First-principles data

Mo<sub>10</sub>Si<sub>5</sub>P [C2, No. 5], neutral Mo vacancy (V<sub>Mo</sub>) (6-fold site), 32-atom simulation cell, with respect to the elemental phases / DFT-r2SCAN / formation energy: 1.1 eV
Hf3Cu6Ga5 [C2/m], neutral Cu vacancy (6-fold site), 28-atom cell, from the pure elements / PET-MAD-S 1.6 (machine-learned potential) / formation energy: 0.9 eV
SrMg<sub>9</sub>Pd<sub>3</sub> [P-1, No. 2], neutral Pd vacancy (V<sub>Pd</sub>) (next to 8 Mg and 2 Pd), 26-atom simulation cell, with respect to the elemental phases / DFT-PBEsol / formation energy: 2.4 eV
TaW<sub>3</sub>S<sub>5</sub>Se<sub>3</sub> [Pm, No. 6], neutral S vacancy (V<sub>S</sub>) (site 5 of 5), 24-atom simulation cell, with respect to the elemental phases / SOGGA (remark: doubtful: it includes the strain energy of another functional's geometry) / formation energy: 3.2 eV
Zr<sub>2</sub>TiGeO<sub>8</sub> [C222, No. 21], neutral Zr antisite on the Ti site (Zr<sub>Ti</sub>), 48-atom simulation cell, with respect to the elemental phases / DFT (LDA) (remark: doubtful: it includes the strain energy of another functional's geometry) / formation energy: -1.3 eV
TlGaO<sub>2</sub> [Ima2, No. 46], neutral Tl vacancy (V<sub>Tl</sub>), 32-atom simulation cell, with respect to the elemental phases / r²SCAN+rVV10 / formation energy: 2.0 eV
ZnSe [R3m], neutral Se vacancy (site 4 of 4), 32-atom cell, Se-rich / r²SCAN+D3(BJ) (remark: doubtful: it includes the strain energy of another functional's geometry) / formation energy: 4.1 eV
CsLiTlBi [R3m], neutral Tl vacancy, 32-atom cell, from the pure elements / DFT-PBEsol / formation energy: 0.7 eV